Compound; Case; Method; Remark; Result
substrate-free ZrO₂ film 8 cation layers thick, cut parallel to the (100) plane of the tetragonal P42/nmc crystal; reference cell for hkl: 3.6 × 3.6 × 5.2 Å, adsorbate loading per face: 2 H₂O per 37 Å²; one-shot HSE06 on r2SCAN+rVV10 orbitals and geometries; not checked against measurements; "energy relative to the bulk monoclinic (P21/c) phase and free H2O at 0 K 148.3 meV per cation; energy of the crystal that it was cut from relative to the bulk monoclinic (P21/c) phase 96.6 meV per cation"
isolated slab with 5 metal-atom layers built from bulk P21/c HfO₂ in the (111) orientation; 5 H₂O adsorbed on each surface per 49 Å² cell; one-shot HSE06 on r2SCAN+rVV10 orbitals and geometries; not checked against measurements; energy relative to the bulk monoclinic (P21/c) phase and free H2O at 0 K -85.6 meV per cation